Simulation summary

| Compound | Space group | System | Functional | Remark | Shortest bond length of Zn at the dislocation core in the -2 charge state [angstrom] | Löwdin atomic charge of Zn at the dislocation core (defect charge state -2) [e] | Separation between the most favourable binding site and the centre of the dislocation core in charge state -2 [angstrom] | Excess Voronoi volume, in the undecorated dislocation core, of the lowest-energy site for defect charge -2 [%] |
|---|---|---|---|---|---|---|---|---|
| Ge (germanium) | Fd-3m, no. 227 | Zn replacing Ge at the 90° Lomer dislocation, Burgers vector 1/2⟨110⟩, line along ⟨110⟩, glide plane (001), core structure: 5/7 ring, one defect per 16.1 Å of line | DFT-r2SCAN | the crystal between the cell's cores is strongly sheared | 2.48 | 1.21 | 2.8 | 22.3 |